DFT results

gas-phase dissociative ionization e⁻ + Ni(EtCp) → Ni⁺ + EtCp + 2 e⁻ by ωB97M-V//ωB97X-D3(BJ) (remark: not checked against measurements; unsure, as CCSD(T) disagrees) => thermodynamic energy threshold E_thr at 0 K 10.31 eV
wurtzite GaN (P63mc), Li on Ga's site, charge 0, Cs but nearly C3v symmetry, local vibrational mode: the 4th highest of 5, in a phonon gap by DFT (r2SCAN) => KE(defect Li)/KE(mode) 0.38, fraction of the mode's kinetic energy on one N atom 1.95 Å from the defect Li atom 0.17, fraction of the mode's kinetic energy on one N atom 2.10 Å from the defect Li atom 0.09, modal KE fraction (nearby Ga, higher value of 2) 0.08, fraction of the mode's kinetic energy on a nearby Ga atom (smaller contribution of 2 such atoms) 0.07, fraction of the mode's kinetic energy on one N atom 2.16 Å from the defect Li atom 0.03
a free-standing (110) film of 6 cation layers cut from tetragonal (P42/nmc) HfO2, indexed on a 3.6 × 3.6 × 5.2 Å cell, with 1 HF taken up on each face per 26 Å² cell by LDA on r2SCAN+rVV10 geometries (remark: not checked against measurements; it may have no barrier to the lower form; only metastable) => surface energy (mean of both faces, relative to the crystal and free HF at 0 K) 0.5 J m⁻², E_form from bulk monoclinic P21/c and free molecular HF at 0 K 262.7 meV per cation
gaseous Pt(MeCp)(CH3)2(OOH) by ωB97X-D3(BJ) => electric dipole moment 3.27 D